{"formula": "Na2Ba2Te3", "sg": "R-3m", "xc": "PBE", "D_calc [g cm⁻³]": 4.26, "energy above the convex hull of competing phases [meV atom⁻¹]": 4, "E_coh [eV atom⁻¹]": 3.32}
{"formula": "K2CoMnO4", "sg": "C222_1", "xc": "r2SCAN", "mean atomic volume [Å³ per atom]": 15.6}
{"formula": "KSeO3", "sg": "P21/m", "xc": "diffusion Monte Carlo on cohesion (with LDA's fixed nodes, against r²SCAN)", "diffusion Monte Carlo correction to the cohesive energy [eV atom⁻¹]": -0.04}
{"formula": "Li4ZnIrO6", "sg": "Cm", "xc": "r2SCAN", "E_f [eV atom⁻¹]": -1.61}
{"formula": "Nb5Si3C Nowotny phase", "xc": "PBE", "D_calc [g cm⁻³]": 6.98, "energy above the convex hull of competing phases [meV atom⁻¹]": -32, "E_coh [eV atom⁻¹]": 6.96, "density of states at the Fermi level [per eV per atom]": 0.50}
{"formula": "VO2", "sg": "P21/c", "xc": "r²SCAN+U", "E_f [eV atom⁻¹]": -2.45, "measured": "formation enthalpy = -715.5 kJ/mol (298 K)"}
{"formula": "Ba2TbO3I", "sg": "P4/nmm", "xc": "r²SCAN+rVV10", "remark": "4f moments left out", "total magnetic moment per atom [μ_B/atom]": 0.00}
{"formula": "MnF2", "sg": "Pbcn", "xc": "r²SCAN+U", "D_calc [g cm⁻³]": 3.98, "energy above the convex hull of competing phases [meV atom⁻¹]": -210, "measured": "density = 3.99 g/cm³ (orthorhombic high-pressure phase (II), X-ray density, X-ray diffraction)"}